Calculated properties

Crystal; Space group; Functional; Alloy formation enthalpy from the Fm-3m parent compounds Mg3Nd and Cd3Nd [meV atom⁻¹]
MgCd2Nd; Fm-3m; HSE06; -63.02